- hydroxylated α-cristobalite SiO2(101) (single silanols, 4.9 OH/nm²), band of the Si-O stretch of OH bonded to Si (mixed with the bend of OH bonded to Si; motion of the slab's own bonds; 6 modes per cell) at the reacting site before the step O-H* + SiMe3(NC4H8) → O-SiMe2(NC4H8)* + CH4, A_cell = 1.6 nm²: r2SCAN+rVV10 (remark: not checked against measurements) integrated IR absorption intensity per cell, polarised along the surface normal 470 km/mol